Simulation summary

r2SCAN+rVV10 predicts that a loss peak (mostly the O-H stretch of weakly hydrogen-bonded OH bonded to Si; the lower in wavenumber of 2 such) in the infrared difference spectrum (after less before, reacting groups only, field normal to the surface, 20 cm-1 line width) of the step O-H* + SiMe3Cl → O-SiMe2Cl* + CH4 on Q³ α-cristobalite SiO₂(101) surface (4.9 SiOH nm⁻²) (1.6 nm² cell) (remark: not checked against measurements; the product may have lower forms) has an IR intensity loss per cell (equivalent single line of the same peak height) of 24 km/mol.